Simulation summary

r2SCAN gives Co2Ni2GeSi3 (Pm) (-0.5% biaxial strain in the (001) plane) a near-Fermi-level density of states (DOS, window half-width ≈ 0.2 eV) of 0.352 states/eV per atom. GFN1-xTB (tight binding) gives PbSi3C2Ge2 (Cmm2) a near-Fermi-level density of states (DOS, window half-width ≈ 0.2 eV) of 0.246 states/eV per atom. PBEsol gives IrPt3Si4 (Pm) a near-Fermi-level density of states (DOS, window half-width ≈ 0.2 eV) of 0.226 states/eV per atom. PBE predicts that C54 TiSi2 (Fddd) (at 12 GPa) has a near-Fermi-level density of states (DOS, window half-width ≈ 0.2 eV) of 0.345 states/eV per atom.